DFT results

We ran r²SCAN shifted to the HSE06 gap on PaNa$_3$O$_4$ (No. 65) and found that its refractive index at 589 nm (along a) is 1.70, its refractive index at 589 nm (along b) is 1.84 and its refractive index at 589 nm (along c) is 1.80.

We ran r²SCAN+U shifted to the HSE06 gap on MnAg$_3$Na$_3$Cl$_8$ (No. 166) and found that its refractive index at 589 nm (across c) is 1.80 and its refractive index at 589 nm (along c) is 1.78.

We ran r²SCAN+rVV10 shifted to the HSE06 gap on C$_{12}$H$_{10}$BiBr$_3$N$_2$ (No. 2) and found that its refractive index at 589 nm (at 44° from c) is 1.89, its refractive index at 589 nm (at 40° from b) is 2.13 and its refractive index at 589 nm (at 26° from a) is 2.40.

We ran r²SCAN shifted to the HSE06 gap on Ag$_3$RbS$_2$ (No. 12) and found that its refractive index at 589 nm (along b) is 2.63, its refractive index at 589 nm (perpendicular to the bc plane) is 2.64 and its refractive index at 589 nm (along c) is 2.81.

We ran r²SCAN shifted to the HSE06 gap on WRb$_2$F$_8$ (No. 44) and found that its refractive index at 589 nm (along a) is 1.55, its refractive index at 589 nm (along b) is 1.56 and its refractive index at 589 nm (along c) is 1.52.

When Ga$_2$CuLiSe$_4$ (No. 121) is calculated with r²SCAN shifted to the HSE06 gap, the refractive index at 589 nm (across c) is 2.76 and the refractive index at 589 nm (along c) is 3.03.

We ran r²SCAN shifted to the HSE06 gap + spin-orbit coupling on Tl3At2Br (Immm) and found that its refractive index at 589 nm (along a) is 3.40, its refractive index at 589 nm (along b) is 3.36 and its refractive index at 589 nm (along c) is 3.28.

We ran r²SCAN+rVV10 shifted to the HSE06 gap on orthorhombic Cs₃TaTe₂S₂ (Fmm2, #42) and found that its refractive index at 589 nm (along a) is 2.16, its refractive index at 589 nm (along b) is 2.38 and its refractive index at 589 nm (along c) is 2.23.

When AuNiCs$_2$O$_4$ (No. 43) is calculated with r²SCAN+U+rVV10 shifted to the HSE06 gap, the refractive index at 589 nm (along a) is 2.16, the refractive index at 589 nm (along b) is 1.93 and the refractive index at 589 nm (along c) is 1.64.

We ran r²SCAN+rVV10 shifted to the HSE06 gap on NbRb$_2$CsTe$_4$ (No. 121) and found that its refractive index at 589 nm (across c) is 2.92 and its refractive index at 589 nm (along c) is 2.87.

When MgFeVP$_4$O$_{14}$ (No. 1) is calculated with r²SCAN+U shifted to the HSE06 gap, the refractive index at 589 nm (at 34° from b) is 1.66, the refractive index at 589 nm (at 22° from c) is 1.69 and the refractive index at 589 nm (at 26° from a) is 1.72.

When CH$_5$ClN$_6$ (No. 14) is calculated with r²SCAN+rVV10 shifted to the HSE06 gap, the refractive index at 589 nm (at 23° from a) is 1.65, the refractive index at 589 nm (along b) is 1.67 and the refractive index at 589 nm (at 59° from c) is 1.78.